{"compound": "tetragonal ordered SrBr1.5Cl0.5", "space_group": "P-4m2, no. 115", "method": "DFT-PBEsol", "electron effective mass [m0]": 0.32}
{"compound": "trigonal ordered InSi0.5Ge0.5O3", "space_group": "P31m, no. 157", "method": "DFT-PBEsol", "electron effective mass [m0]": 0.27}
{"compound": "CsLaTe2", "space_group": "R3m", "method": "hybrid DFT (HSE06)", "electron effective mass [m0]": 0.57}
{"compound": "rhombohedral MgLa2HfO6", "space_group": "R3, no. 146", "method": "DFT-PBEsol", "electron effective mass [m0]": 2.48}